Within r2SCAN+U, a monoclinic Cu2HgO2(11-1) slab (space group C2/m, no. 12) is found to have a surface energy of 0.38 J/m².
Within r2SCAN, Rb2Sc(HPO3)2Cl (space group P-3m1) is found to have an optical permittivity ε_opt of 2.58, a min. optical phonon freq. (Γ point) of -88 cm^-1 and a highest zone-centre phonon wavenumber with the longitudinal-optical (LO) correction of 2368 cm^-1.
hexagonal TiWNi6 (space group P-6m2, no. 187) was studied in r2SCAN, where its formation energy from the elements equals -0.24 eV/atom.
Within linear response in r2SCAN, trigonal Ti2NbC3 (space group P-3m1, no. 164) is found to have a total EPC strength of 0.50.
La3Al (space group Pm-3m) was studied in r2SCAN+rVV10, where its energy above the convex hull of competing phases equals 38 meV/atom and its N(E_F) equals 1.41 per eV per atom.
hexagonal NbMoC2 (space group P63/mmc, no. 194) was studied in r2SCAN, where its modulus of rigidity equals 154 GPa and its Young's modulus E equals 400 GPa.
monoclinic Lu2CuFeO6 (space group P21/c, no. 14) was studied in r2SCAN+U, where its theoretical density equals 8.72 g/cm3 and its energy above the convex hull of competing phases equals 39 meV/atom.
Within r2SCAN, Tl2PbBiIn3S8 (space group C2/m) is found to have a compression modulus of 51 GPa.